HSE12s gives BeLi₂SnTe₄ [I4̄, no. 82] a calculated lowest direct bandgap of 2.155 eV. GGA-PBEsol gives Au₂SiY₃ [P4/mmm, no. 123] (remark: without LO-TO splitting) a maximum zone-center phonon frequency (no LO-TO splitting) of 241 cm⁻¹. r2SCAN+D3(BJ) gives 4H-S₂Sn (+1% biaxial strain in the (0001) plane) a volume of 23.2 Å^3/atom. HSE06 predicts that GaLaOSe₂ [Pbcm, no. 57] has a ΔEf of -1.96 eV atom⁻¹. SCAN predicts that Cu3ZnGa2 [P4/mmm] has an average DOS within approximately ±0.2 eV of the Fermi level of 0.223 states/eV per atom. HSE06 gives CuIrLaZn [R3m, no. 160] (remark: without LO-TO splitting) a maximum zone-center phonon frequency (no LO-TO splitting) of 221 cm⁻¹. r2SCAN+D3(BJ) predicts that ordered Ba₀.₇₅Sr₀.₂₅IBr [Pm, no. 6] (remark: doubtful: it includes the strain energy of another functional's geometry) has a ΔEf of -2.56 eV atom⁻¹. GGA-PBEsol predicts that ordered Mg₀.₂Cd₀.₄Zn₀.₄O [Imm2, no. 44] has a K0 of 122 GPa.